Simulation summary

compound; space group; method; result; measured
Ti2CrNiIr2Ga2; P-4m2; r2SCAN; Fermi-level DOS including spin-orbit effects 0.51 per eV per atom; -
Ta2V; Cmcm, No. 63; r2SCAN; "reflectivity at 450 nm 61 %; reflectivity at 550 nm 62 %; reflectivity at 633 nm 60 %; reflectivity at 650 nm 60 %"; -
MnICl3; P21/c, No. 14; r2SCAN+U+rVV10; Fermi-level DOS including spin-orbit effects 0.37 per eV per atom; -
CrO2; C2/m; r2SCAN+U; E_form -2.02 eV per atom; CrO2 (P42/mnm): formation enthalpy -598 kJ/mol (298 K)
LaAu2; P6/mmm; r2SCAN; cell volume per atom 24.3 Å3/atom; -
CoPd5P; P4/mmm, No. 123; r2SCAN; "Drude plasma energy ħΩ_p 4.55 eV; root mean square (RMS) electron velocity on the Fermi surface 6.54 ×10⁵ m/s; λ × ρ0 16.5 ×10⁻¹⁶ Ω m²; smallest intraband plasma frequency 4.43 eV; ħω_p (max) 4.60 eV; resistivity–mean free path product along the best axis 16.3 ×10⁻¹⁶ Ω m²"; -
BaLuCo4O7; Pna21, No. 33; r2SCAN+U; K0 128 GPa; -
ScPd2In4; P4/mmm, No. 123; r2SCAN; "Drude plasma energy ħΩ_p 4.48 eV; root mean square (RMS) electron velocity on the Fermi surface 6.50 ×10⁵ m/s; λ × ρ0 17.1 ×10⁻¹⁶ Ω m²; smallest intraband plasma frequency 3.98 eV; ħω_p (max) 4.71 eV; resistivity–mean free path product along the best axis 15.6 ×10⁻¹⁶ Ω m²"; -